Computed values

r2SCAN+rVV10 gives the reaction [C2H4S2]H* + HfCl4 → [C2H4S2]HfCl3* + HCl at a full inhibitor layer of 1,2-ethanedithiol (bound by ethanedithiol + OH* → C2H5S2* + H2O; 3.3 per nm²), less one molecule per cell, on OH-terminated amorphous HfO2 (6.7 OH nm⁻²) (surface cell area 1.19 nm²) (remark: one patch of a glass that a learned potential made) a length of the reacting H–Cl bond in the transition-state structure of 1.34 Å, a length of the reacting Hf–S bond in the transition-state structure of 2.56 Å, a length of the reacting S–H bond in the transition-state structure of 2.06 Å and a length of the reacting Hf–Cl bond in the transition-state structure of 3.33 Å.
r2SCAN+rVV10 predicts that the reaction Mo(CO)6 → Mo(CO)5* + CO* at a full inhibitor layer of ethanol (bound by EtOH → C2H5O* + ½ H2; 6.7 per nm²) on pristine (100) surface of TiN (surface cell area 1.78 nm²) (remark: not checked against measurements; from a constrained structure, not a true saddle; its electronic state is in doubt) has a reaction barrier from the adsorbed state of 1.86 eV.
ωB97M-V//r2SCAN+rVV10 gives the reaction O-[C3H9Si]* + Mo(MeCp)(CO)2(NO) → O-Mo(CO)2(NO)* + [C3H9Si]MeCp (Mo(MeCp)(CO)2(NO) = dicarbonyl(methylcyclopentadienyl)(nitrosyl)molybdenum) at a full inhibitor layer of (dimethylamino)trimethylsilane (bound by SiMe3(NMe2) + H* → SiC3H9* + C2H7N; 2.8 per nm²) on OH-terminated amorphous SiO2 (4.1 OH nm⁻²) (surface cell area 1.45 nm²) (remark: not checked against measurements; from a constrained structure, not a true saddle; one patch of a glass that a learned potential made; the slab has a lower form) an apparent activation energy relative to the separated reactants of 3.53 eV and a reaction barrier from the adsorbed state of 4.21 eV.
optB88-vdW//r2SCAN+rVV10 predicts that the reaction Ru(chd)(CO)3 → Ru(chd)(CO)2* + CO* (Ru(chd)(CO)3 = tricarbonyl(1,3-cyclohexadiene)ruthenium) at a full inhibitor layer of pyridine (bound by pyridine → C5H4N* + ½ H2; 4.7 per nm²), less one molecule per cell, on bare Cu(111) slab (surface cell area 1.48 nm²) (remark: not checked against measurements; an unconfirmed saddle; the inhibitors move aside, over an unknown barrier) has an apparent activation energy relative to the separated reactants of 1.11 eV, a reaction barrier from the adsorbed state of 1.96 eV and a shift of the transition-state energy by the inhibitor, inhibited less uninhibited surface, each at its best site of 1.59 eV.
transition-state theory on r2SCAN+rVV10 gives the reaction Mo(MeCp)(CO)2(NO) → O* + C8H7MoNO2* (Mo(MeCp)(CO)2(NO) = dicarbonyl(methylcyclopentadienyl)(nitrosyl)molybdenum) at a full inhibitor layer of butanethiol (bound by BuSH → C4H9S* + ½ H2; 6.1 per nm²) on bare W(110) (1.48 nm² cell, gas at 10 Pa) (remark: not checked against measurements; a structure isn't fully relaxed; from a constrained structure, not a true saddle; the final products' energy is unknown; the inhibitors move aside, over an unknown barrier; with estimated vibrations) a log10 of the net rate per site in s⁻¹ at 150 °C, ignoring competing reactions of -55.6, a log10 of the net rate per site in s⁻¹ at 250 °C, ignoring competing reactions of -46.0 and a log10 of the net rate per site in s⁻¹ at 350 °C, ignoring competing reactions of -39.4.
transition-state theory on optB88-vdW//r2SCAN+rVV10 predicts that the reaction Hf(NMe2)4 → C8H23HfN4* + H* (by C-H scission, on the surface's metal atoms; Hf(NMe2)4 = tetrakis(dimethylamido)hafnium) at a full inhibitor layer of aniline (bound by aniline → C6H6N* + ½ H2; 4.0 per nm²), less one molecule per cell, on Ru(0001) with a (2×2) overlayer of 0.25 ML O in hcp hollow sites (surface cell area 1.76 nm², p = 10 Pa) (remark: not checked against measurements; assumes that the H is carried off; with estimated vibrations) has a log10 of the net rate per site in s⁻¹ at 150 °C, ignoring competing reactions of -2.4, a log10 of the net rate per site in s⁻¹ at 250 °C, ignoring competing reactions of -3.0 and a log10 of the net rate per site in s⁻¹ at 350 °C, ignoring competing reactions of -3.4.